Calculated properties

* 1T-titanium(IV) selenide (P-3m1, trigonal), O on the Se site, substituted fraction x = 1/18: rev-vdW-DF2 DOS within ~0.4 eV of EF 0.338 states/eV per atom
* Nb3Mo13 (Pm-3m, cubic), neutral vacant Mo site (site 4 of 4), cell size N_atoms = 32: HSE06 hybrid DFT (remark: doubtful) DOS within ~0.4 eV of EF 0.489 states/eV per atom